Calculated properties

When thermal ALD of Ti5Si3 on Si/Ti-terminated Ti5Si3(0001) from TiCpCl3, then SiH3CH3 (doses: 10 Pa for 2 s then 100 Pa for 10 s, with 5 s purges) is calculated with a mean-field microkinetic model on rev-vdW-DF2 (worse than guessing on published processes) (remark: this model missed its lab check; the model has no sink for the precursor's carbon, so any that stays limits growth; no growth of Ti5Si3, with solid SiC favoured; that may be false, as this functional puts deposition too far uphill), the net areal density of Si atoms added per cycle at 300 °C is 0.00 atoms/nm², the net areal density of Ti atoms added per cycle at 300 °C is 0.00 atoms/nm², the net areal density of Si atoms added per cycle at 400 °C is 0.00 atoms/nm² and the net areal density of Ti atoms added per cycle at 400 °C is 0.00 atoms/nm².
When thermal ALD of TiSi on Si-terminated TiSi(210) (axes b < c < a) from Ti(N(CH3)2)3Cp, then SiH4, then H2 (doses: 10 Pa for 2 s then 100 Pa for 10 s then 100 Pa for 10 s, with 5 s purges) is calculated with a mean-field microkinetic model on r²SCAN+rVV10//rev-vdW-DF2 (worse than guessing on published processes) (remark: this model missed its lab check; the model has no sink for the precursor's carbon, so any that stays limits growth; no growth of TiSi, with solid SiC favoured; that may be false, as this functional puts deposition too far uphill), the net areal density of Si atoms added per cycle at 100 °C is 0.00 atoms/nm² and the net areal density of Ti atoms added per cycle at 100 °C is 0.00 atoms/nm².